Computed values

Calculations on the etch step (*Ge)(*Si)Ge(OH)2 + H2O(g) → (*Ge)Ge(OH)3 + *SiH (H2O breaking the Ge-Si back bond; once the site has reacted with 1 H2O) on Si0.5Ge0.5(100)-(2×1), with one H on each dimer atom (at the Ge that starts bonded to O at 1.79, O at 1.80, Si at 2.40 and Ge at 2.44 Å, whose 2.40 Å bond breaks, 1.22 nm² cell) with r²SCAN+rVV10 (remark: one random arrangement of the alloy) yield an interatomic distance between the newly bonded Ge and O atoms in the product of 1.79 angstrom and an interatomic distance between the newly bonded Si and H atoms in the product of 1.49 angstrom.